First-principles data

Within DFT (PBE), AuPtSn8 in C222 (biaxial ε∥ = -1.2%, (010) plane) is found to have a longest distance from Au to its first shell of neighbours of 2.923 Å and a strain normal to the (010) plane of 1.422 %.
Ge3Si3N8 in Cc (-1% biaxial strain in the (100) plane) was studied in DFT (PBE), where its longest distance from N to its first shell of neighbours equals 1.872 Å and its strain normal to the (100) plane equals 0.672 %.
As measured, AgInSe2 (I-42d) has a band gap of 1.18 eV. Within HSE06 hybrid DFT, tetragonal silver indium selenide is found to have a calculated band gap of 0.9 eV.
Within DFT (PBE), BCr3Dy3 in Fdd2 is found to have a volume of 19 Å³ per atom.